## GaPt<sub>2</sub>Pd<sub>8</sub> (51-1) surface (C2/m)
r2SCAN results
work function: 5.20 eV

## FeNi (I41/amd), (001) surface
r2SCAN results
work function: 4.61 eV